First-principles data

DFT (PBEsol) gives the rhombohedral rhodium(III) sulfide(0001) surface (R-3c, #167) (film 7.9 angstroms in thickness) (remark: doubtful: it includes the strain energy of another functional's geometry) a surface energy of 1.22 J m-2.
DFT (PBEsol) predicts that the CuAl2-type chromium diantimonide(101) surface (film 8.5 angstroms in thickness) has a surface energy of 0.82 J m-2.
RPBE gives the (100) surface of Al5P3As2 (Imm2) (7.9 Å film) (remark: doubtful: it includes the strain energy of another functional's geometry) a surface energy of 0.69 J m-2.
DFT (PBE) predicts that the tetragonal RhPd(110) surface (P4/mmm, #123) (film 7.7 angstroms in thickness) (remark: doubtful: it includes the strain energy of another functional's geometry) has a surface energy of 2.00 J m-2.
PET-OMat-S (machine-learned potential) predicts that the hexagonal AlCu(11-20) surface (P-6m2, #187) (film 9.7 angstroms in thickness) has a surface energy of 1.20 J m-2.
PBE+D4 gives the gallium phosphide(110) surface (film 9.6 angstroms in thickness) (remark: doubtful: it includes the strain energy of another functional's geometry) a surface energy of 1.08 J m-2. In experiments on the (110) surface of GaP (F-43m), the surface energy is 1.5 J/m² (single crystal, (110) face, indentation bend fracture).
DFT (PBEsol) predicts that the cubic manganese ditelluride(001) surface (Pa-3, #205) (film 6.3 angstroms in thickness) has a surface energy of 0.50 J m-2.
DFT (PBEsol) predicts that the (11-20) surface of TiNiSi4 (R-3m) (7.3 Å film) has a surface energy of 1.64 J m-2.
DFT (PBEsol) gives the (001) surface of CrB (Cmcm) (7.2 Å film) (remark: doubtful) a surface energy of 4.40 J m-2.
PET-OMat-S (machine-learned potential) predicts that the (010) surface of TiIrSi2 (Pmc21) (9.3 Å film) has a surface energy of 1.45 J m-2.
PBE+D3 gives the (001) surface of cubic RbBH4 (F-43m) (17.4 Å film) (remark: doubtful: it includes the strain energy of another functional's geometry) a surface energy of 0.17 J m-2.
WC predicts that the rhombohedral indium(10-10) surface (R-3m, #166) (film 9.3 angstroms in thickness) (remark: doubtful: it includes the strain energy of another functional's geometry) has a surface energy of 0.48 J m-2. When In (I4/mmm) is measured, the mean surface energy is 0.63 J/m² (generally measured just below melting point).